Calculated properties

the reaction AlFI2* → AlI2* + F* on Al-terminated D023-ZrAl3(110) was studied in RPBE//rev-vdW-DF2, where its activation barrier from the adsorbed reactant equals 0.39 eV and its energy of the transition state relative to the gas-phase reactant equals -1.34 eV.

The reaction SiH2Cl* → SiHCl* + H* (decomposition of an adsorbed fragment; the group's H moves to a surface Ge atom that is three or more bonds from its site, and its Si atom bonds to a surface Ge atom that is two bonds from its site) at the two atoms of one dimer (Ge-SiH2Cl and Ge-Cl) on otherwise clean Ge (001)-2×1 surface with −1.5% in-plane lattice strain (slab model with a 2.48 nm² lateral cell) was studied in r2SCAN+rVV10 (remark: a state with two lone dangling bonds may have a lower, spin-polarized form; other bonds change too; the reference surface relaxed to a lower form; the surface rearranged as it relaxed), where its zero-point correction to the reaction energy equals -0.01 eV.

Within r2SCAN+rVV10, zinc-blende-type Zn0.67Mg0.33O alloyed with In, with cation-site fractions of 12.5% In and 6.25% compensating vacancies (no applied stress, one SQS realization with cell contents Zn23Mg16In6O48) (remark: not checked against measurements) is found to have an energy relative to the wurtzite phase of 38.2 meV per formula unit.

an N vacancy near the interface of Al2O3 on Al0.25Ga0.75N(0001) (3.5 Å into the Al0.25Ga0.75N from interface 2, the N face, (000-1), of Al0.25Ga0.75N against Al2O3, at a site bonded to 4 Ga) was studied in HSE06 hybrid DFT (remark: one site in one model), where its net spin moment (charge state -1) equals 0.00 μB and its shortest distance across the vacancy, Ga-Ga (charge state -1) equals 2.68 Å.

W self-diffusion along the Σ3 (112)[1-10] symmetric tilt grain boundary in bcc W was studied in RPBE (remark: the same calculation in r2SCAN missed its lab check), where its migration barrier of the W vacancy (along [1-10]) equals 1.53 eV, its migration barrier of the W vacancy (along [11-1]) equals 1.32 eV, its migration barrier of the W self-interstitial (along [1-10]) equals 1.24 eV and its migration barrier of the W self-interstitial (along [11-1]) equals 0.00 eV.

Within BEEF-vdW on rev-vdW-DF2 geometries, an ordered monolayer of the carboxylic acid C12H24O2 (R-COOH → RCOO* + ½ H2, R = undecyl) on (111) face of bare platinum (molecular coverage 3.75 nm⁻², 1 per periodic cell) (remark: not checked against measurements) is found to have a reaction energy per molecule (from the uncoated surface and the gas, negative if favourable) of -0.69 eV and a work function of the uncoated surface of 5.92 eV.

Within PBEsol on HSE06 geometries, a complex of Mg replacing Si and Li at an interstitial site in quartz (silica) in P3221 (charge 0, spin 1/2, about C1 symmetry, nucleus: Li with 4 O at 1.87 to 2.07 Å and 1 Mg at 2.60 Å, part of the defect, 4.0 Å from the atom with the most spin) is found to have an isotropic ⁷Li hyperfine coupling a of -0.41 MHz, an axial ⁷Li hyperfine coupling b (A∥ = a + 2b) of 0.35 MHz, a quadrupole coupling eQVzz/h of ⁷Li of -0.18 MHz and a net spin on the atom (in its Voronoi cell) of 0.000 electrons.

Within harmonic transition-state theory on rev-vdW-DF2, the reaction Ti(N(CH3)2)2Cl2* → Ti(CH3NCH2)(N(CH3)2)Cl2* + H* on Al-terminated Al3Ti(110) precovered with 2.9 N(CH3)2 per nm² (slab area 1.4 × 10⁻¹⁴ cm² per cell) (remark: this method missed its lab check on clean surfaces' barriers; the program warned about an electronic state; the layer rearranges into a higher form than its reference, and a lower one may exist; may be too fast, as any rise to the separated fragments isn't counted) is found to have a log10 of the reaction probability per collision from the gas (300 °C, if the layer doesn't block it) of -14.2.

the SiCl3OCH(CH2N(CH3)2)(CH3)* → SiCl2OCH(CH2N(CH3)2)(CH3)* + Cl* step on NiSi(010) (Ni/Si termination, axes b < a < c) was studied in harmonic transition-state theory on rev-vdW-DF2 (remark: this method missed its lab check on barriers; the surface itself rearranges; it probably has a faster way to split; DFT didn't follow the whole path), where its log10 of the forward rate constant in s⁻¹ (200 °C) equals 5.5, its log10 of the forward rate constant in s⁻¹ (300 °C) equals 6.7, its log10 of the forward rate constant in s⁻¹ (400 °C) equals 7.5, its log10 of the backward rate constant in s⁻¹ (300 °C, per site at unit coverages) equals -4.8 and its log10 of the reaction probability per collision from the gas (300 °C) equals -0.5.

Within LAK on r2SCAN geometries, a Zn atom (bonded to 4 O at 1.91 to 1.97 Å) in amorphous Ga-Zn oxide (Ga:Zn = 2:1) (defect-free, quenched sample 3) (remark: such values missed their lab check; a learned potential made the glass) is found to have a quadrupole coupling C_Q of ⁶⁷Zn of 18.7 MHz.

Within r2SCAN meta-GGA, interstitial O at the Σ3 (112)[1-10] symmetric tilt grain boundary in L12 Al3Sc (one solute atom per 1.64 nm²) (remark: not checked against measurements; the host has moments that may be an artifact; the cut leaves faces that lie above the crystal's plain ones) is found to have a Rice-Wang change in the work of separation per solute atom (negative if embrittling) (solute at its most stable site on either fracture surface) of -1.25 eV, a change in the work of separation per area (solute at its most stable site on either fracture surface) of -0.12 J/m² and a free-surface segregation energy from an interstitial site in bulk Al3Sc (negative if bound) (solute at its most stable site on either fracture surface) of -2.46 eV.

A Ga atom (bonded to 4 O; to 5 O without the defect; 2.64 Å from the defect) at an O vacancy with two H 4.0 and 5.8 Å away (charge +2; as one H on metal and a hydroxyl; the missing O was bonded to 3 Ga; the metals nearest to the vacant site are Ga at 2.1 Å, Ga at 2.2 Å, Ga at 2.6 Å, Ga at 2.8 Å and Ga at 3.0 Å) in amorphous In-Ga oxide (In:Ga = 1:5) was studied in r2SCAN meta-GGA (remark: not checked against measurements; a learned potential made the glass; includes a lasting rearrangement of the glass; without the cell's charged background, about 0.2 eV higher per unit of positive charge; with the core hole its sign may differ), where its initial-state Ga 1s binding-energy shift (relative to its element's mean in the defect-free film) equals 0.23 eV and its initial-state Ga 1s binding-energy shift (relative to the same atom without the defect) equals 0.13 eV.

the reaction Co(tmeda)Cl2* → CoCl2* + tmeda* on Si-terminated CoSi2(111) precovered with 2.7 N(CH3)2 per nm² (1.49 nm² cell, tmeda: tetramethylethylenediamine) was studied in optB88-vdW//rev-vdW-DF2 (remark: the same calculation in rev-vdW-DF2 missed its lab check on clean surfaces' barriers; the clean surface was searched harder than the layer; DFT didn't follow the whole path; it binds differently on the clean surface; further bonds break past the saddle), where its energy of the transition state less that on the clean surface, both relative to the gas equals 0.54 eV.

Within r2SCAN meta-GGA, a single F atom inserted into amorphous Ti42Si8N50 (in one cell, at the most stable site, with nearby atoms Si 1.69, Ti 2.29, N 2.55 Å away) (remark: a most stable site has a host atom moved to another place, and a lower one may have been missed; a learned potential made the glass) is found to have a Bader charge of F of -0.90 e, a rough partial volume of F of 4.1 Å³, a change in the cell's magnetic moment on adding F of 0.46 μB and a largest displacement of a host atom (one of Ti) of 2.52 Å.

The recoil ejection of F from the surface of fluorinated monoclinic HfO2(-111) surface with 18.3 F atoms per nm² (1.31 nm² slab at 0 K, outermost F with 1 bond to substrate Hf, launched at 7.656 eV along the outward normal, single run) was studied in r2SCAN molecular dynamics, where its rise of the F (at 6.35 fs) equals 0.54 Å, its rise of the F (at 13.81 fs) equals 1.07 Å, its rise of the F (at 21.24 fs) equals 1.51 Å, its rise of the F (at 31.92 fs) equals 2.03 Å, its rise of the F (at 44.6 fs) equals 2.56 Å and its rise of the F (at 58.98 fs) equals 3.08 Å.

water-induced Si–O bond rupture in a low-κ organosilicate modeled as a Si(CH3)F2-OSiH3 cluster in aqueous solution (model with 3 extra explicit waters, reacting associatively in pure water) was studied in ωB97M-V/SMD//B3LYP-D4 (remark: this method missed its lab check), where its Gibbs energy barrier at 25 °C (largest rise from the reactants or any minimum reached first) equals 73.8 kJ/mol and its log10 of the Eyring rate per bond in s⁻¹ (25 °C, in pure water) equals -0.1.

PH adsorbed on Al/Cu-terminated θ-CuAl2 (101) slab was studied in rev-vdW-DF2, where its shortest bond from adsorbate P to surface Al equals 2.33 Å, its shortest bond from adsorbate P to surface Cu equals 2.37 Å and its P-H bond length within the adsorbate equals 1.43 Å.

Within rev-vdW-DF2, the reaction Ti(N(CH3)2)2Cl2* → Ti(CH3NCH2)(N(CH3)2)Cl2* + H* on Si-terminated C54-TiSi2(111) precovered with 7.3 CH3 per nm² (slab area 1.36 × 10⁻¹⁴ cm² per cell) (remark: this method missed its lab check on clean surfaces' barriers; the layer has a lower arrangement that the search missed; the surface itself rearranges; counts from the reactant's rearranged layer; may include a further rebuilding of the surface; it binds differently on the clean surface) is found to have an energy of the transition state less that on the clean surface, both relative to the gas of 1.61 eV.

Ru at an interstitial site in wurtzite aluminum nitride (defect charge +2, concentration 1e20 cm⁻³, carrier-phonon scattering not included) was studied in r2SCAN + T-matrix and Boltzmann transport (remark: this method missed its lab check on dopants that give free carriers; the defect's scattering is probably a little low), where its lattice thermal conductivity at 300 K (perpendicular to c) equals 119 W/(m K) and its lattice thermal conductivity at 300 K (along c) equals 113 W/(m K).

the aqueous reaction HOCl + SiH(GeH3)3 → HCl + Si(OH)(GeH3)3 (undissociated molecules at 1 mol/L in pure water, no explicit solvent) was studied in DLPNO-CCSD(T)/CBS//B3LYP-D4 plus ωB97M-V/SMD solvation (remark: checked against only a few measurements), where its Gibbs energy of reaction at 25 °C equals -317.3 kJ/mol.

A complex of Ga replacing Al and Si replacing Al in α-alumina in R-3c (charge 0, spin 1/2, about C3 symmetry, nucleus: Si with 6 O at 1.81 to 1.82 Å, part of the defect, 2.9 Å from the atom with the most spin) was studied in DD-PBE0 on HSE06 geometries (remark: this charge is never the stable one; the isotropic part lacks core polarization), where its isotropic ²⁹Si hyperfine coupling a equals 3.50 MHz and its axial ²⁹Si hyperfine coupling b (A∥ = a + 2b) equals -0.48 MHz.

Within PBE0-D3(BJ) on r2SCAN+rVV10 geometries, the reaction Al-O + HBr → Al-Br + H-O of one molecule with one Al-O bond in Al2SiO5 glass (one bond selected for low TS and product energies, r = 1.92 Å, CN(attacked Al) = 5 O, CN(leaving O) = 3 Al, angles to the bond at the leaving atom 124° and 127°) (remark: the same calculation in r2SCAN+rVV10 missed its lab check on reaction energies; a learned potential made the glass; other bonds change too; the search is unsure in glasses with a metal) is found to have a reaction energy (from the free gas and the empty glass, negative if favourable) of -1.01 eV.

Within HSE06 hybrid DFT, the fluorine–oxygen-vacancy complex in the vicinity of the Si(001)–Si4O5N2 interface (4.7 Å into the a-Si4O5N2 from interface 1) (remark: one site in one model; shallow levels aren't counted; its depth differs with its charge) is found to have a stable charge with the Fermi level at the VBM of Si of 1 e and a stable charge with the Fermi level at the CBM of Si of 0.00 e.

C at an interstitial site in beta-gallium oxide in C2/m (q = +4, defect density 1×10²⁰ cm⁻³, without phonon-carrier scattering, orientational average) was studied in r2SCAN + T-matrix and Boltzmann transport (remark: this method missed its lab check on dopants that give free carriers; the defect's scattering is probably a little low), where its lattice thermal conductivity at 300 K (with only the defect's force-constant change, as if it had no mass) equals 9.50 W/(m K).

an additional Sr atom in porous low-k organosilicate (SiCOH) containing two CH3 groups for every three Si (defect charge +2, ensemble average over cells) was studied in r2SCAN meta-GGA (remark: the glass is a bond-switching model), where its Bader charge of Sr (at the start of migration) equals 1.70 e, its net spin moment (at the start of migration) equals 0.0 μB, its distance from Sr to its nearest atom (at the start of migration) equals 2.55 Å and its strain energy of the glass (at the start of migration) equals 1.63 eV.

the reaction Ta(CH3O)2(NH2)* → Ta(CH3O)2* + NH2* on N-terminated ε-TaN(10-11) was studied in harmonic transition-state theory on optB88-vdW//rev-vdW-DF2 (remark: the same calculation in rev-vdW-DF2 missed its lab check on barriers), where its log10 of the forward rate constant in s⁻¹ (200 °C) equals 8.1, its log10 of the forward rate constant in s⁻¹ (300 °C) equals 9.2, its log10 of the forward rate constant in s⁻¹ (400 °C) equals 9.9 and its log10 of the backward rate constant in s⁻¹ (300 °C, per site at unit coverages) equals 4.3.

Within CCSD(T)//ωB97X-D3(BJ), gas-phase WOCl4⁺ production via e⁻ + WOCl4(AsH3) → WOCl4⁺ + AsH3 + 2e⁻ (remark: not checked against measurements; some of this molecule's thresholds have a large triples correction) is found to have a thermochemical threshold energy at 0 K of 10.73 eV.

A Ga atom (neighbours O at 1.79, 1.85, 1.86 and 1.94 Å; nearest metal Zn at 3.01 Å) in a-GaZnO (Ga:Zn = 1:1) (defect-free quenched configuration #6) was studied in r2SCAN meta-GGA (remark: not checked against measurements; a learned potential made the glass), where its initial-state Ga 1s binding-energy shift (relative to its element's mean in the defect-free film) equals -0.05 eV.

Within HISS, a complex of Mg replacing Si and F at an interstitial site in 4H-silicon carbide (Si_h site, net magnetic moment 0 μB at q = -1 and 1 μB at q = -2, not the lowest-energy form but a metastable one at q = -1) (remark: one charge is never the lowest (negative U)) is found to have a mass-weighted displacement ΔQ between the charge states (-1/-2) of 8.86 amu^½ Å and a largest displacement of an atom between the charge states (-1/-2) of 1.86 Å.

The perfect 0° (screw) dislocation in gallium phosphide in F-43m (Burgers vector 1/2⟨110⟩, line along ⟨110⟩, core structure: shuffle set, in the middle of a six-membered ring, dipole array with cores 19 Å apart) was studied in r2SCAN meta-GGA (remark: this method missed its lab check; the lowest core is split in two, so its energy depends on the cell), where its core energy above that of the lowest structure in r2SCAN equals 0.087 eV/Å.

A free-standing (0001) nanofilm (thickness 0.55 nm) of palladium silicide in P-62m (3 atomic planes, Pd/Si termination top and bottom, bulk-truncated distance to the next Pd/Si layer 1.75 Å, 300 K, I ∥ [1-100]) was studied in PBEsol + non-self-consistent spin-orbit coupling on rescaled r2SCAN geometries (remark: not checked against measurements), where its ballistic conductance per width equals 5.22 G₀/nm, its ballistic conductance per cross-sectional area equals 0.746 ×10¹⁵ S/m², its ratio to the bulk's ballistic conductance per area equals 2.18 and its ratio to the bulk's conductivity (at the same constant relaxation time) equals 1.34.

the gas-phase dissociative electron attachment e⁻ + Zr(OMe)3(OSiMe3) → Zr(OMe)3⁻ + OSiMe3 was studied in r2SCAN-D4//ωB97X-D3(BJ) (remark: not checked against measurements), where its thermochemical threshold energy at 0 K equals 5.29 eV.